| formula | space group | case | method | remark | isotropic hyperfine interaction with the ²⁹Si nucleus [MHz] | ²⁹Si anisotropic hyperfine parameter b (with A∥ = a + 2b) [MHz] |
|---|---|---|---|---|---|---|
| 4H-SiC | - | Re substituting for Si (Re_Si), 4H polytype, charge 0, spin 1/2, on the hexagonal site of Si, about Cs symmetry, nucleus: Si with 4 C at 1.88 to 1.89 Å, 3.14 Å from the atom with the most spin, mean of 2 alike | HSE06 | a mean over unlike nuclei or directions; the isotropic part lacks core polarization | -11.2 | -1.31 |
| α-quartz SiO2 | P3221 | C on Si's site next to Hf on Si's site, charge +1, spin 1/2, about C1 symmetry, nucleus: Si with 4 O at 1.61 to 1.62 Å, 3.94 Å from the atom with the most spin | r²SCAN on HSE06 geometries | the isotropic part lacks core polarization | 1.64 | -0.23 |
| c-Si | - | Se–Sb defect pair (Se_Si–Sb_Si), charge 0, spin 1/2, about C3v symmetry, nucleus: Si with 4 Si at 2.36 Å, 3.67 Å from the atom with the most spin, mean of 6 alike | HSE06 | probably depends on the cell's size; the isotropic part lacks core polarization | -13.9 | -0.65 |